| formula | space group | case | method | frequency of the lowest Γ-point optical mode (negative values denote imaginary frequencies) [cm⁻¹] |
|---|---|---|---|---|
| Ir2LaBaGe6 | Amm2, orthorhombic | keeping the BaSrIr2Ge6 lattice | MACE-MPA-0 (machine-learned potential) | 63.91 |